First-principles data

- unsupported 6-cation-layer (100) slab cleaved from ferroelectric o-ZrO2 (Pca21), c as the polar axis, uptake of 1 NH3 per surface in a 26 Å² cell: r2SCAN+rVV10 (remark: not checked against measurements; sensitive to the arrangement of H) magnitude of the vacuum potential step across the slab 0.00 eV, ionization energy shift with respect to the bare film (referenced to the bulk band edge, average of both faces) -1.09 eV
- substrate-free brookite-type TiO2 film ((100) orientation, 6 cation layers), hkl in the 9.2 × 5.4 × 5.1 Å cell setting, NH-for-O substitution at 1 per 28 Å² on each face: HSE06 on r2SCAN+rVV10 geometries (remark: not checked against measurements; sensitive to the arrangement of H) magnitude of the vacuum potential step across the slab 0.01 eV, ionization energy shift with respect to the bare film (referenced to the bulk band edge, average of both faces) -1.07 eV
- freestanding HfO2 membrane with (111) faces and 5 cation layers, derived from the cubic Fm-3m polymorph, H2O coverage of 2 per 44 Å² on each side: PBEsol on r2SCAN+rVV10 geometries (remark: not checked against measurements; the film left that phase as it relaxed, and what it became depends on the search; sensitive to the arrangement of H) magnitude of the vacuum potential step across the slab 0.00 eV
- freestanding Hf0.5Zr0.5O2 membrane with (001) faces and 6 cation layers, derived from the tetragonal P42/nmc polymorph, Miller indices referred to a 3.6 × 3.6 × 5.2 Å cell, alternating Hf and Zr planes, 2 HF adsorbed per 26 Å² cell on each surface: PBEsol on r2SCAN+rVV10 geometries (remark: not checked against measurements; it may have no barrier to the lower form; sensitive to the arrangement of H; only metastable) magnitude of the vacuum potential step across the slab 0.00 eV
- freestanding (0001)-oriented α-Al2O3 (corundum structure, R-3c) film 8 cation layers thick, reference cell for hkl: 4.8 × 4.8 × 13.0 Å, adsorbate loading per face: 2 HF per 20 Å²: LDA on r2SCAN+rVV10 geometries (remark: not checked against measurements; sensitive to the arrangement of H) magnitude of the vacuum potential step across the slab 1.51 eV